HSE06 run on ordered Ga0.5Al0.5As (P3m1) finished: calculated smallest direct gap = 1.619 eV
HSE06@PBE run on HfZrSiGeO8 (I-4m2), ε = +3% along [110], all other strain components zero finished: calculated smallest direct gap = 6.451 eV